[PBEsol] trigonal NiCo₂Si₆ (112̄0) surface (P3̄m1), 7.5 Å film: surface formation energy = 1.9 J/m2
[MACE-MPA-0 (machine-learned potential)] monoclinic ordered NiGe₀.₅Si₀.₅ (100) surface (P2₁), 13.7 Å film: surface formation energy = 0.7 J/m2
[r2SCAN] orthorhombic Ca₃Au (100) surface (Pnma), 7.8 Å film (remark: doubtful: it includes the strain energy of another functional's geometry): surface formation energy = 0.6 J/m2
[r2SCAN] wurtzite MgTe (101̄0) surface, 4.0 Å film: surface formation energy = 0.3 J/m2
[PBE] orthorhombic PtSi (100) surface, 5.6 Å film (remark: doubtful: it includes the strain energy of another functional's geometry): surface formation energy = 1.5 J/m2
[PBEsol] millerite (NiS) (R3m), (11-20) surface, 4.7 Å film: surface formation energy = 0.9 J/m2
[SevenNet-l3i5 (machine-learned potential)] BaCdPF (P4/nmm), (100) surface, 4.3 Å film: surface formation energy = 0.4 J/m2
[PBEsol] CoCu (P-6m2), (11-20) surface, 8.6 Å film: surface formation energy = 2.3 J/m2
[r2SCAN] tetragonal RhCo₄ (110) surface (I4/m), 4.0 Å film (remark: doubtful: it includes the strain energy of another functional's geometry): surface formation energy = 2.6 J/m2
[PBE] trigonal MgHgZnS₃ (112̄0) surface (P3m1), 7.9 Å film: surface formation energy = 0.4 J/m2
[PBE] CoP (Pnma), (001) surface, 5.5 Å film (remark: doubtful: it includes the strain energy of another functional's geometry): surface formation energy = 1.9 J/m2
[PET-OMat-S (machine-learned potential)] HfMg (P-6m2), (11-20) surface, 9.1 Å film: surface formation energy = 1.2 J/m2
[PBE] orthorhombic MgSiP₂ (010) surface (Pna2₁), 8.1 Å film: surface formation energy = 0.7 J/m2
[MACE-MPA-0 (machine-learned potential)] NiAs-type SnCu (101̄0) surface (P6₃/mmc), 14.3 Å film: surface formation energy = 0.6 J/m2
[MACE-MPA-0 (machine-learned potential)] GaAlPSb (R3m), (11-20) surface, 6.2 Å film: surface formation energy = 0.5 J/m2
[r2SCAN] orthorhombic TiSi (010) surface (Cmmm), 12.5 Å film (remark: doubtful: it includes the strain energy of another functional's geometry): surface formation energy = 1.2 J/m2
[EAM (force field)] hcp Co (0001) surface (P6₃/mmc), 15.8 Å film: surface formation energy = 2.3 J/m2 [experiment: Co (β (HCP), P63/mmc): mean surface energy = 2.1 J/m²]
[PBEsol] orthorhombic CoPdGe₂ (100) surface (Pmn2₁), 6.8 Å film: surface formation energy = 1.6 J/m2
[PET-OMAD-S (machine-learned potential)] tetragonal ordered Ga₀.₈Al₀.₂P (100) surface (I4̄), 17.4 Å film: surface formation energy = 1.3 J/m2
[PBE] tetragonal Fe₂Co₃ (001) surface (I4/mmm), 21.2 Å film: surface formation energy = 2.3 J/m2
[PBE] MnWSi2 (Amm2), (010) surface, 9.0 Å film (remark: doubtful: it includes the strain energy of another functional's geometry): surface formation energy = 2.6 J/m2
[PET-OMat-S (machine-learned potential)] Ir2Al9 (P21/c), (001) surface, 13.1 Å film: surface formation energy = 1.6 J/m2
[MACE-MPA-0 (machine-learned potential)] cubic Sr₂HfSiO₆ (110) surface (Fm3̄m), 5.5 Å film: surface formation energy = 2.1 J/m2
[PBE] rhombohedral Al₄BiAs₂Sb (112̄0) surface (R3m), 8.5 Å film: surface formation energy = 0.5 J/m2
[PBE] orthorhombic Cs₂Pt₃S₂Se₂ (110) surface (Fmm2), 11.2 Å film (remark: doubtful: it includes the strain energy of another functional's geometry): surface formation energy = 0.7 J/m2
[PBE] theta-Al₂O₃ (001) surface, 5.5 Å film: surface formation energy = 0.9 J/m2 [experiment: Al2O3 (phase not stated): mean surface energy = 0.905 J/m² (polycrystal)]
[PBEsol] orthorhombic ordered Ge₀.₅Si₀.₅O₂ (010) surface (Cmmm), 6.1 Å film: surface formation energy = 0.9 J/m2
[PET-OMAD-S (machine-learned potential)] Rb6PAs (P-6m2), (11-20) surface, 9.2 Å film: surface formation energy = 0.2 J/m2
[RPBE] beta-Sn₃N₄ (0001) surface, 3.4 Å film (remark: doubtful: it includes the strain energy of another functional's geometry): surface formation energy = 0.7 J/m2
[PET-OMat-S (machine-learned potential)] zincite (ZnO), (101̄0) face, 8.5 Å film: surface formation energy = 0.9 J/m2
[r2SCAN+D3(BJ)] zinc-blende GaSb (F-43m), (110) surface, 13.0 Å film (remark: doubtful: it includes the strain energy of another functional's geometry): surface formation energy = 0.7 J/m2
[r2SCAN] trigonal SnO₂ (0001) surface (P3₂21), 12.5 Å film: surface formation energy = 0.4 J/m2